Computed values

compound & space group & case & method & remark & result \\
\hline
TaSi2 & P6222 & dissolved Rh, rich limits set by the pure elements or spontaneous vacancies, ignoring other compounds & optB86b-vdW on r²SCAN geometries & the same calculation in r2SCAN missed its lab check; this route is in doubt & activation energy for Ta-vacancy-mediated diffusion at equilibrium under Ta-rich conditions, referenced to the most stable site 9.14 eV; equilibrium activation energy for diffusion by the Ta vacancy mechanism, relative to its most stable site (Si-rich limit) 6.77 eV \\
Ta2N & P-31m & dissolved Os, rich limits set by the pure elements or spontaneous vacancies, ignoring other compounds & optB86b-vdW on r²SCAN geometries & the same calculation in r2SCAN missed its lab check & activation energy for Ta-vacancy-mediated diffusion at equilibrium under Ta-rich conditions, referenced to the most stable site 5.41 eV; equilibrium activation energy for diffusion by the Ta vacancy mechanism, relative to its most stable site (N-rich limit) 3.86 eV \\
hexagonal tantalum(III) nitride & P-62m & In impurity, rich limits set by the pure elements or spontaneous vacancies, ignoring other compounds & PBEsol on r²SCAN geometries & the same calculation in r2SCAN missed its lab check; may not be converged with the cell's size; this route is in doubt & activation energy for Ta-vacancy-mediated diffusion at equilibrium under Ta-rich conditions, referenced to the most stable site 7.83 eV; equilibrium activation energy for diffusion by the Ta vacancy mechanism, relative to its most stable site (N-rich limit) 5.14 eV \\